Calculated properties

Y3U2O10 [C2/m] was studied in r2SCAN (remark: the magnetic order is undecided), where its maximum local magnetic moment equals 0.49 Bohr magnetons, its magnetization equals 0.06 T and its energy change from FM to the most stable non-FM ordering equals 0.0 meV per magnetic atom. PrGeBi [Cmcm] was studied in r2SCAN+rVV10 (remark: 4f moments left out), where its magnetic moment equals 0.00 μB per atom. Within the study of adsorption in HSE06+D4 (starting from r2SCAN's structures), the (102) surface of stannite CuZn2GaSe4 [I-42m] is found to have a HSE06-D4 adsorption energy of CO of -0.69 eV. Sr20Ta8O39 [P1] was studied in r2SCAN, where its volume per atom equals 15.0 Å³ per atom. Experiment gives MnCrF5 (phase not stated) a Curie-Weiss temperature of -16 K (magnetic susceptibility). MnCrF5 [C2/c] (transition: either) was studied in HSE06 fit to orders, where its Curie-Weiss temperature from HSE06 energy mapping equals 8 K. ordered Mg0.25Hg0.5Cd0.25Te [I-42m] was studied in r2SCAN, where its volume per atom equals 35.0 Å³ per atom. NaIrSe2 [P-3m1] was studied in r2SCAN+rVV10, where its shear modulus μ equals 39 GPa and its Young's modulus equals 98 GPa. Within r2SCAN, the (111) surface of Sc4Rh7Ge6 [Im-3m] is found to have a surface energy γ of 1.67 J m⁻².